## Be2Zn5S4Se3 [R3m], Sb substituting for Se (site 1 of 3), 1 in 9
PET-OMat-S (machine-learned potential) results
ΔE_sub: 2.78 eV

## triclinic Al2GaN2P [No. 1], Sn_Al center (site 3 of 4), 1 of 8 replaced
r²SCAN+SOC results
remark: doubtful: it includes the strain energy of another functional's geometry
ΔE_sub: 3.36 eV

## eta2-AlCu [C2/m], Ga substituting for Al (next to 5 Al and 6 Cu), 1 in 15
DFT-PBEsol results
ΔE_sub: 0.21 eV

## cubic CuBC4N4 [No. 215], In_Cu center, 1 of 4 replaced
TPSS results
remark: doubtful: it includes the strain energy of another functional's geometry
ΔE_sub: 4.63 eV

## Ti4Ru3Cu [Pmmm], Sc substituting for Ti (next to 4 Cu and 4 Ru), 1 in 16
DFT-r2SCAN results
ΔE_sub: 0.17 eV

## Sc4Rh2PtGa [R-3m], Sn substituting for Ga, 1 in 4
PET-MAD-S 1.6 (machine-learned potential) results
ΔE_sub: 0.45 eV

## tetragonal TiZn2O4, Cu_Zn center (6-fold site), 1 of 8 replaced
BEEF-vdW results
remark: doubtful: it includes the strain energy of another functional's geometry
ΔE_sub: 2.00 eV

## tetragonal V3B2 [No. 127], Te_B center, 1 of 12 replaced
r²SCAN+SOC results
ΔE_sub: 5.79 eV

## trigonal Bi2Cs3Cl9 [No. 150], Cd_Bi center, 1 of 4 replaced
PBEsol+D3(BJ) results
remark: doubtful: it includes the strain energy of another functional's geometry
ΔE_sub: 1.40 eV

## trigonal AlTi [No. 156], Hf_Ti center (site 1 of 5), 1 of 20 replaced
rev-vdW-DF2 results
remark: doubtful: it includes the strain energy of another functional's geometry
ΔE_sub: 0.05 eV

## hexagonal IrTiGe [No. 187], Ga_Ge center, 1 of 12 replaced
r²SCAN+D3(BJ)+SOC results
ΔE_sub: -0.01 eV

## CV2 [P-3m1], Ir substituting for V, 1 in 18
DFT-HSE06 results
ΔE_sub: 1.05 eV

## RhPt9Ni2 [P4/mmm], Mn substituting for Ni, 1 in 8
DFT-PBEsol results
ΔE_sub: -0.97 eV

## trigonal Nb3TiC2Sn2 [No. 156], Al_Sn center (next to 6 Nb and 6 Sn), 1 of 8 replaced
DFT-r2SCAN results
ΔE_sub: -0.41 eV

## majindeite (Mo3Mg2O8), Mn_Mg center (4-fold site), 1 of 4 replaced
AM05 results
remark: doubtful: it includes the strain energy of another functional's geometry
ΔE_sub: 2.33 eV

## wolframite-type NbScO4, Zn_Sc center, 1 of 8 replaced
DFT-r2SCAN results
ΔE_sub: 8.16 eV

## hexagonal GaInO3 [No. 194], Lu_In center, 1 of 6 replaced
DFT-HSE06 results
ΔE_sub: -4.94 eV

## chalcopyrite AgAlSe2 [I-42d], Ru substituting for Ag, 1 in 10
DFT-HSE06 results
ΔE_sub: 1.82 eV

## hexagonal Zn6TaTi2 [No. 191], Mg_Zn center, 1 of 18 replaced
DFT-PBEsol results
ΔE_sub: 0.96 eV

## orthorhombic TiBaO3 [No. 20], Na_Ba center (site 2 of 2), 1 of 6 replaced
MACE-MPA-0 (machine-learned potential) results
ΔE_sub: 3.59 eV

## δ′-NbN [No. 194], Hf_Nb center, 1 of 18 replaced
DFT-PBEsol results
ΔE_sub: -0.97 eV

## orthorhombic Pd4Si [No. 43], Sn_Si center, 1 of 6 replaced
optB88-vdW results
remark: doubtful: it includes the strain energy of another functional's geometry
ΔE_sub: 0.93 eV

## Ga3PAsSb [P-4m2], Se substituting for As, 1 in 4
DFT-r2SCAN results
remark: doubtful
ΔE_sub: 0.52 eV

## trigonal AlAu [No. 162], Tl_Al center, 1 of 18 replaced
DFT-HSE06 results
remark: doubtful: it includes the strain energy of another functional's geometry
ΔE_sub: 1.66 eV